First-principles data

crystal & system & method & remark & thermochemical onset at 0 K [eV] \\
\hline
dissociative electron attachment to gas-phase WSCl yielding Cl⁻ and WS & - & ωB97M-V//ωB97X-D3(BJ) & not checked against measurements; a ground state's spin is unsure & 1.06 \\
gas-phase dissociative electron attachment e⁻ + TiCp2Me2 → TiCp2Me + CH3⁻ & - & B2GP-PLYP-D3(BJ)//ωB97X-D3(BJ) & not checked against measurements & 2.01 \\
reaction NCl₂(g) + e⁻ → NCl⁺(g) + Cl⁻(g) + e⁻ & - & r²SCAN-D4//ωB97X-D3(BJ) & not checked against measurements & 9.44 \\
the gas-phase dissociative ionization e⁻ + GeH2Et2 → GeH2Et⁺ + C2H5 + 2 e⁻ & - & CCSD(T)//ωB97X-D3(BJ) & not checked against measurements & 10.45 \\
gas-phase dissociative ionization e⁻ + Mo(MeCp)(CO)(NO) → Mo(MeCp)(CO)⁺ + NO + 2 e⁻ & - & ωB97M-V//ωB97X-D3(BJ) & not checked against measurements; far from the other functionals & 9.23 \\
the gas-phase dissociative electron attachment e⁻ + LaH(NHMe)2 → La(NHMe)2⁻ + H & - & ωB97M-V//ωB97X-D3(BJ) & not checked against measurements & 2.38 \\
appearance of H⁺ from gaseous RhHF₂ under electron impact (co-products: RhF₂ + 2 e⁻) & - & CCSD(T)//ωB97X-D3(BJ) & not checked against measurements & 15.71 \\
the gas-phase dissociative ionization e⁻ + ScOBr → ScBr⁺ + O + 2 e⁻ & - & B2GP-PLYP-D3(BJ)//ωB97X-D3(BJ) & not checked against measurements & 13.71 \\
dissociative electron attachment to gas-phase IrOCl₃ yielding IrOCl₂⁻ + Cl & - & B2GP-PLYP-D3(BJ)//ωB97X-D3(BJ) & not checked against measurements & -0.56 \\
the gas-phase dissociative ionization e⁻ + SnMe3(tBu) → SnMe2(tBu)⁺ + CH3 + 2 e⁻ & - & B2GP-PLYP-D3(BJ)//ωB97X-D3(BJ) & not checked against measurements & 9.05 \\
gas-phase dissociative ionization e⁻ + GeHMe2 → GeHMe + CH3⁺ + 2 e⁻ & - & B2GP-PLYP-D3(BJ)//ωB97X-D3(BJ) & not checked against measurements & 11.90 \\
the gas-phase ion-pair formation e⁻ + Cl2O → ClO⁺ + Cl⁻ + e⁻ & - & PBE0-D3(BJ)//ωB97X-D3(BJ) & not checked against measurements & 8.61 \\
gas-phase dissociative electron attachment e⁻ + Zn(OH)(acac) → Zn(acac) + OH⁻ & acac: acetylacetonato & r²SCAN-D4//ωB97X-D3(BJ) & not checked against measurements & 2.46 \\
gas-phase dissociative ionization e⁻ + CH2(SiMe3)2 → (CH3)2SiCH2Si(CH3)3 + CH3⁺ + 2 e⁻ & parent molecule: bis(trimethylsilyl)methane & B2GP-PLYP-D3(BJ)//ωB97X-D3(BJ) & not checked against measurements & 13.60 \\
gas-phase ion-pair formation e⁻ + WOCl4(NCMe) → WOCl3(NCMe)⁺ + Cl⁻ + e⁻ & NCMe: acetonitrile & B2GP-PLYP-D3(BJ)//ωB97X-D3(BJ) & not checked against measurements & 6.50 \\
appearance of Br⁺ from gaseous GeCl₂Br₂ under electron impact (co-products: GeCl₂Br + 2 e⁻) & - & ωB97M-V//ωB97X-D3(BJ) & not checked against measurements & 14.76 \\